First-principles data

[PET-OMat-S (machine-learned potential)] CoNi₃Si₂ (P-3m1, No. 164): bulk modulus = 212 GPa
[PET-MAD-S 1.6 (machine-learned potential)] HfNSiZr (R3m, No. 160): bulk modulus = 163 GPa
[PET-OMat-S (machine-learned potential)] K₂O₆SnW (Fm-3m, No. 225): bulk modulus = 154 GPa
[SevenNet-l3i5 (machine-learned potential)] ordered Mg₀.₅Zn₀.₅GeO₃ (C2/c, No. 15): bulk modulus = 61 GPa
[PET-OMAD-S (machine-learned potential)] Ga3As2Sb (P3m1): bulk modulus = 56 GPa
[PET-MAD-S 1.6 (machine-learned potential)] GaLuO3 (R3), on the lattice of GaScO3: bulk modulus = 209 GPa
[MACE-MPA-0 (machine-learned potential)] ordered In₀.₇₅Ga₀.₁₂₅Al₀.₁₂₅N (P3m1, No. 156): bulk modulus = 129 GPa
[PET-OMAD-S (machine-learned potential)] ordered In₀.₈Al₀.₂Sb (Imm2, No. 44): bulk modulus = 41 GPa